DFT results

| Formula | Space group | Case | Functional | Remark | Result | observed |
|---|---|---|---|---|---|---|
| AuSb2 | Pa-3 | - | PBEsol | - | unit cell dimension a 6.675 Å; ρ 9.839 g/cm³; nearest-neighbor distance averaged over all atoms 2.767 Å; min. internuclear distance 2.767 Å | a = 6.659 Å (aurostibite), density = 9.91 g/cm³ (aurostibite, calculated from lattice constant, X-ray) |
| monoclinic Pt3Se5Te | Cm, no. 8 | neutral missing selenium atom (site 5 of 5), 27-site supercell, all Δμ = 0 relative to the elemental phases | PBE+D3(BJ) | - | E_form 2.37 eV | - |
| AlBN2 | - | 2D slab | SevenNet-l3i5 (machine-learned potential) | doubtful: the cell and its end members may not have kept one structure | E_mix (reference: BN and AlN sheets of the same type) 232.0 meV/atom | - |
| tr6-CaSi2 | - | indium at the silicon position (site 1 of 2), site fraction 1/16 | LDA | doubtful: it includes the strain energy of another functional's geometry | substitution energy E_sub 0.76 eV | - |
| CdO3P | - | 2D slab | PBEsol | - | E_vac − E_VBM 7.63 eV | - |
| Au2AgSn | Cmcm | - | PBEsol | - | mean atomic volume 18.6 A^3/atom | - |
| cubic Ca2Si(111) slab | Fm-3m, no. 225 | 4.1 Å thick layer | r²SCAN+D3(BJ) | - | E_vac − E_CBM 1.92 eV | - |
| monoclinic HfO3SSn | Cm, no. 8 | - | SevenNet-l3i5 (machine-learned potential) | - | mean atomic volume 14.8 A^3/atom | - |
| cubic C | Fd-3m, no. 227 | - | PBE | - | bulk elastic modulus 432 GPa | bulk modulus = 442 GPa (cubic, 298 K) |
| RbAu | Pm-3m | (110) surface, 14.8 Å film | HSE06@PBE | - | E_vac − E_CBM 2.76 eV | - |
| monoclinic S6Sn2Zr | C2/m, no. 12 | 2D slab, 2L | r²SCAN+D3(BJ) | - | E_vac − E_VBM 6.94 eV | - |
| NiAs-type NiTe | P6_3/mmc, no. 194 | - | PET-OMat-S (machine-learned potential) | - | formation energy from the elements -0.19 eV atom⁻¹ | formation enthalpy = -8.52 kcal/mol (NiAs type, 298 K) |